Calculated properties

We ran r2SCAN on CaFe2O4-type BaGd2O4 and found that its volume is 16 Å³ per atom.
We ran CCSD(T) embedded in RPA+ on Ni migration by the interstitial mechanism in HfO2 (monoclinic, charge 0) (remark: this method missed its lab check) and found that its migration barrier (within the (1 0 0) plane) is 1.92 eV.